Simulation summary

| compound | space group | case | theory | remark | result |
|---|---|---|---|---|---|
| GeCl3 + F channel of gas-phase GeFCl3 dissociation | - | - | CCSD(T)//ωB97X-D3(BJ) | not checked against measurements | BDE(0 K) 5.22 eV |
| gaseous GaH2F | - | name: fluorodihydridogallium | B2GP-PLYP-D3(BJ)//ωB97X-D3(BJ) | - | ionisation energy (vertical) 11.76 eV |
| Si(100)-(2×1) with two Cl atoms per dimer, one at each end | - | surface Si atom (bonded to Cl and 2 Si, and to C of the adsorbate; 1.8 Å below the adsorbate-free surface's top heavy atom) beside reacted butanal (inserted into a surface Si-Si bond), adsorbed at a surface density of 0.85 × 10¹⁴ per cm² | HSE06 ΔSCF on r2SCAN+rVV10 geometries | other products may be lower | Si 2p3/2 binding energy (referenced to the vacuum level of the adsorbate-free surface, calibrated to one measured line) 105.90 eV; EB(Si 2p3/2) − EB(substrate Si 2p3/2) 0.82 eV |
| sphalerite (zinc(II) sulfide) | - | substitutional arsenic impurity at the sulfur site | HSE06 | not checked against measurements | zero-phonon line for electron capture in charge state 0 2.27 eV; relaxation energy E_rel (electron capture, initial charge 0) 0.51 eV; average phonon energy ⟨ħω⟩ for electron trapping at a defect of charge 0 29 meV; lower bound on the electron–phonon coupling strength (Huang–Rhys S) for electron capture at defect charge 0 17.6; classical energy barrier to non-radiative electron capture by the defect in charge state 0 1.51 eV; emission peak energy for radiative electron capture in charge state 0 1.76 eV |
| a-Al2O3 slab with 7.2 surface OH per nm² | - | reaction OH* + PhSH → SPh* + H2O (PhSH = benzenethiol), 10 Pa gas pressure, 1.11 nm² cell | transition-state theory on r2SCAN+rVV10 | this method missed its lab check on sticking probabilities; a lower path may exist; one patch of a glass that a learned potential made; the slab has a lower form | activation energy for reaction out of the adsorbed state from the Arrhenius equation at 250 °C 0.78 eV; log10(A / s⁻¹) for the reaction from the adsorbed state at 250 °C 11.2; log10 k_fwd (k_fwd in s⁻¹, adsorbed reactant) at 250 °C 3.7; log10(k_rev/s⁻¹) at 250 °C 11.2; log10 of the fraction of impinging molecules that react at 250 °C -4.7 |
| IrF6 + H → IrF5 + HF reaction with all species adsorbed on Ir(211) | - | - | r2SCAN+rVV10//rev-vdW-DF2 | the same calculation in rev-vdW-DF2 missed its lab check; only an estimate, as no saddle converged | activation energy relative to the separately adsorbed reactants 1.19 eV |
| methylated amorphous SiO2 (a model of SiOCH), with 2.8 Si-CH3 and 1.4 OH per nm² | - | Si2Cl6 adsorbed on a full inhibitor layer of (dimethylamino)trimethylsilane (bound by SiMe3(NMe2) + H* → SiC3H9* + C2H7N; 0.7 per nm²), 1.45 nm² cell | transition-state theory on HSE06-D3(BJ)//r2SCAN+rVV10 | not checked against measurements; one patch of a glass that a learned potential made; the slab may have a lower form; with estimated vibrations | log10[k_des,mol (s⁻¹)] at 250 °C 11.7; log10[k_des,mol (s⁻¹)] at 400 °C 12.9 |
| gas-phase protolysis CoCp(CO)2 + HI → CoI(CO)2 + CpH | - | - | PBE0-D3(BJ)//ωB97X-D3(BJ) | the same calculation in ωB97M-V missed its lab check on activation energies | ΔH‡ (298 K, triplet path, vs. separated reactants) 47.2 kJ/mol |
| InP (F-43m) with S on 3.12% of the P sites (6.1×10²⁰ cm⁻³) | - | periodic array of neutral dopants, at the undoped r2SCAN+rVV10 lattice, no spin-orbit coupling | TASK on r2SCAN geometries | the same calculation in HSE06 missed its lab check | theoretical Eg(charged) − Eg(neutral) for the undoped host with as many extra electrons in jellium -0.022 eV |
| gas-phase dissociation Mo(NtBu)2Br → Mo(NtBu)Br + NtBu | - | - | B2GP-PLYP-D3(BJ)//ωB97X-D3(BJ) | not checked against measurements; spin-contaminated | BDE(0 K) 4.91 eV |
| clean Rh(111) surface | - | C atom (in C2H5Zn; bonded to 3 H and C) of the adsorbed product of the step ZnEt2 → ZnEt* + Et*, adsorbed at a surface density of 1.01 × 10¹⁴ per cm² | PBEsol ΔSCF on r2SCAN+rVV10 geometries | its lab check passed, but had no case like this; the product may have lower forms | C 1s BE (vs. EF, one-point calibration to experiment) 283.94 eV |
| Ni-Al compound Ni2Al3 | P-3m1, No. 164 | (10-11) surface plane, outer planes as cut: Ni/Ni/Al/Al2 at depths of 0.0/0.1/1.4/1.5 Å, axes: 4.0 × 4.0 × 4.9 Å | RPBE//rev-vdW-DF2 | not checked against measurements | surface energy per unit area (at mid-range chemical potentials) 2.58 J m-2 |